Calculated properties

| formula | symmetry | system | functional | remark | result | experiment |
|---|---|---|---|---|---|---|
| SbOBr | - | sheet | r²SCAN | - | electron affinity 4.95 eV | - |
| Al8P4Sb3As | #160 | - | PBEsol | - | CBM effective mass 0.33 m0 | - |
| Ti2SiGe | C2/m | (100) surface, 6.5 Å film | LDA | - | work function φ 3.90 eV | - |
| CuPt-ordered GaAlAs2 | - | In substitutional on Al, 1-in-7 replacement | HSE06@PBE | - | calculated largest spacing between adjacent energy levels near the Fermi level 1.453 eV; calculated highest occupied to lowest unoccupied eigenvalue gap 1.453 eV | - |
| B2NP | #160 | (11-20) facet, thickness t = 4.3 Å | PBEsol | - | work function φ 5.53 eV | - |
| monoclinic zirconium dioxide | #14 | (010) facet, thickness t = 10.5 Å | PBEsol | - | electron affinity 1.54 eV | ZrO2 (phase not stated): electron affinity 2.5 eV |
| In4Ga3BAl2Sb10 | C2 | - | HSE06 | doubtful: it includes the strain energy of another functional's geometry | energy relative to the composition-weighted average of In2Ga2AlSb5 and In2B2AlSb5 in their C2221 forms 3.392 meV/atom | - |
| CdZnS2 | #160 | (11-20) facet, thickness t = 11.8 Å | HSE06@PBE | - | electron affinity 3.89 eV | - |
| PtCuAl4 | Cmme | (110) surface, 4.4 Å film | PBEsol | - | mean density of states in a window of roughly ±0.2 eV centred on EF 0.296 states/eV per atom | - |
| Sn2SiGeO8 | #47 | - | WC | - | formation enthalpy -1.71 eV atom⁻¹ | - |
| hexagonal LaCl3 | P63/m | neutral Cl vacancy, 24-atom cell | PBE | - | total spin moment per cell 1 Bohr magnetons; maximum local spin moment 0.378 Bohr magnetons | - |
| ZrGa3 | - | (100) film, about 10 Å thick, with Al for the outermost Ga | PBEsol | - | mean density of states in a window of roughly ±0.2 eV centred on EF 0.631 states/eV per atom | - |